First-principles data

* ilmenite NiTiO3: TM largest single-site spin moment (m_max) 1.598 μB [observed: ordered moment = 2.25 μB (ilmenite, for Ni)]
* Sr2RhAl in R3m: LDA single-crystal elastic constant C13 18.45 GPa, single-crystal elastic constant C33 35.68 GPa, single-crystal elastic constant C44 4.64 GPa, polycrystalline Poisson's ratio ν (Hill average) 0.421, v_L (polycrystal) 3.138 km s⁻¹, S-wave velocity of the polycrystalline material 1.156 km s⁻¹
* HfRhCoGa in F-43m: SevenNet-l3i5 (machine-learned potential) mean atomic volume 15 Å^3/atom
* Pd6CoAl2 in Fmmm: r²SCAN (remark: not the ground state) D(E) averaged from about 0.2 eV below to about 0.2 eV above E_F 0.442 states/eV per atom, degree of spin polarisation around E_F -28.49 %, G_VRH 57.66 GPa, isotropic Young's modulus in the Voigt–Reuss–Hill (VRH) scheme 155.6 GPa, largest single-site spin moment (m_max) 2.043 μB, polycrystalline Poisson's ratio ν (Hill average) 0.349